Relaxed structures from a DFT study of the reaction Rh(PF3)* → Rh* + PF3* on Al/Rh-terminated RhAl(110) precovered with 4.0 Al(CH3) per nm²

They can include metastable forms and reference structures, such as a clean host or a free molecule. Learned potentials proposed many of the starting structures, and made any amorphous part.

A slab (Al36C4H12Rh32), relaxed in rev-vdW-DF2 with the first 32 atoms held:
84
Lattice="10.3569 0 0 -3.4523 9.7646 0 0 0 25" pbc="T T F"
Rh 0.863 1.221 6
Al 3.452 1.221 6
Rh 6.042 1.221 6
Al 8.631 1.221 6
Al 0 3.662 6
Rh 2.589 3.662 6
Al 5.178 3.662 6
Rh 7.768 3.662 6
Rh -0.863 6.103 6
Al 1.726 6.103 6
Rh 4.315 6.103 6
Al 6.905 6.103 6
Al -1.726 8.544 6
Rh 0.863 8.544 6
Al 3.452 8.544 6
Rh 6.042 8.544 6
Al 0 0 8.114
Rh 2.589 0 8.114
Al 5.178 0 8.114
Rh 7.768 0 8.114
Rh -0.863 2.441 8.114
Al 1.726 2.441 8.114
Rh 4.315 2.441 8.114
Al 6.905 2.441 8.114
Al -1.726 4.882 8.114
Rh 0.863 4.882 8.114
Al 3.452 4.882 8.114
Rh 6.042 4.882 8.114
Rh -2.589 7.324 8.114
Al 0 7.324 8.114
Rh 2.589 7.324 8.114
Al 5.179 7.324 8.114
Rh 0.825 1.246 10.218
Al 3.44 1.204 10.239
Rh 6.064 1.202 10.221
Rh 7.793 3.647 10.221
Al 0.001 3.661 10.244
Rh 2.587 3.66 10.197
Al 5.175 3.664 10.242
Rh -0.846 6.09 10.187
Al 1.723 6.105 10.219
Rh 4.316 6.106 10.197
Al 6.916 6.12 10.239
Al -1.718 8.538 10.245
Rh 0.88 8.532 10.187
Al 3.453 8.543 10.244
Rh 6.005 8.571 10.218
Al 8.634 1.219 10.265
Al 6.908 2.439 12.336
Rh 4.335 2.476 12.313
Rh 0.83 4.861 12.293
Rh 6.015 4.852 12.314
Rh -2.573 7.318 12.254
Rh 2.599 7.361 12.293
Rh -0.853 9.751 12.254
Al 5.114 0.046 12.402
Al 1.804 2.405 12.408
Al 3.386 4.929 12.39
Al 8.566 4.928 12.403
Al 5.238 7.262 12.409
Al -3.376 9.711 12.39
Rh -0.845 2.44 12.482
Al 0.004 7.32 12.492
Rh 4.323 9.748 12.482
Al 5.16 3.674 14.278
Al 0.118 3.858 14.332
Al 3.305 8.368 14.332
Al 8.713 1.163 14.398
C 5.157 3.668 16.241
C 0.283 4.14 16.266
C 3.085 8.122 16.266
C 8.812 1.1 16.359
H 0.678 5.152 16.447
H 2.261 7.412 16.444
H 5.137 2.642 16.642
H 4.258 4.186 16.619
H 8.701 0.074 16.737
H 9.77 1.495 16.725
H 0.987 3.421 16.716
H 6.037 4.188 16.652
H 3.995 7.7 16.722
H 8.009 1.709 16.811
H -0.676 4.046 16.798
H 2.848 9.059 16.794
